First-principles data

Bi2In2Ni3 (C2/m), under biaxial strain of +1.2% in the (010) plane / DFT (PBEsol) / DOS within ~0.2 eV of EF: 0.484 states/eV per atom / E_strain: 1.405 meV atom⁻¹ / mean in-plane stress σ∥ (positive = tensile): 1.013 GPa
ordered Ge0.5Si0.5O2 (I-4), (001) biaxial strain, ε∥ = -3%, ε⊥ = 0 / optB88-vdW / calculated Eg^dir: 4.780 eV